| Compound | System | Method | Remark | Bader charge of the attacked C [e] | Bader charge of the double bond's other C [e] |
|---|---|---|---|---|---|
| hydrogenated amorphous carbon (a-C:H) with 36% H (modelled as C96H54) | reaction C=C + HCl → C(Cl)-CH of one molecule with one C=C bond, at one 1.32 Å bond picked as typical, with the attacked C bonded to 3 C, and the double bond's other C to 1 H and 2 C at angles of 117° and 122° to the bond, before the molecule comes | r2SCAN+rVV10 | the glass is a bond-switching model | -0.22 | 0.14 |